Computed values

## CoSnY3 in P21/m
r2SCAN results
DOS at EF: 0.44 per eV per atom

## CoO12Ra4Re2 in R-3m
r2SCAN+U results
Nv at 300 K: 3.3e+20 cm^-3
valence-band separation Ev1 − Ev2 within the VBM spin channel: 0.13 eV
magnitude of the VBM offset between spin channels: 0.34 eV

## FeLi4O6Pt in C2
r2SCAN+U results
magnetic moment on the iron atom: 3.78 μB
magnetic moment on the platinum atom: -0.17 μB

## AuPdTe4 in P2/m
r2SCAN+rVV10 results
interband contribution to ε2 at 3 eV: 8.0
interband contribution to ε2 at 5 eV: 4.6

## C5H5Cs in Pnma
r2SCAN+rVV10 shifted to the HSE06 gap results
refractive index n (λ → ∞): 1.76
clamped-ion dielectric permittivity ε(∞): 3.09
n(589 nm): 1.80
birefringence in the long-wavelength limit: 0.107
double refraction for 589 nm light: 0.118
Abbe's number: 28

## Ni12IrZn3 in P4/mmm, 193Ir Mössbauer spectrum
r2SCAN results
Ir isomer shift δ (vs. Ir metal): 0.86 mm/s

## UCm6O12 in R-3
r2SCAN shifted to the HSE06 gap results
index of refraction at 589 nm for light polarized perpendicular to the c-axis: 2.19
refractive index along the c axis at 589 nm: 2.16

## MgMnRh4Al2 in P4/mmm
r2SCAN results
plasma frequency ωp: 4.15 eV
rms Fermi velocity ⟨v_F²⟩^(1/2): 4.81 ×10⁵ m/s
ρλ: 14.6 ×10⁻¹⁶ Ω m²
minimum unscreened plasma frequency: 3.88 eV
ωp,max: 4.28 eV
ρ0λ along the best axis: 13.8 ×10⁻¹⁶ Ω m²

## Cu2InSr2 in Immm
r2SCAN results
average Bader charge of Sr: 1.27 e
average Bader charge of Cu: -0.78 e
average Bader charge of In: -1.00 e

## C4Ca3O12Sr in R32
r2SCAN results
E_above_hull: 19 meV/atom
cohesive energy: 6.05 eV atom⁻¹
density: 2.86 g/cc

## AgF6Rh in P-1
r2SCAN results
B/G ratio: 2.15
longitudinal wave speed cL: 3.13 km s⁻¹
vt: 1.68 km s⁻¹
Debye-averaged speed of sound: 1.87 km s⁻¹
characteristic Debye temperature Θ: 235 K
κL,min: 0.64 W/(m·K)

## La2ScZn3Ga4 in P-4m2
r2SCAN results
per-atom electron population of the occupied Zn(3d) states: 9.9
centre of gravity of the occupied Zn 3d states with respect to the Fermi energy: -7.41 eV
per-atom electron population of the occupied Ga(4s) states: 1.3
centre of gravity of the occupied Ga 4s states with respect to the Fermi energy: -6.20 eV
per-atom electron population of the occupied Ga(4p) states: 2.7
centre of gravity of the occupied Ga 4p states with respect to the Fermi energy: -2.20 eV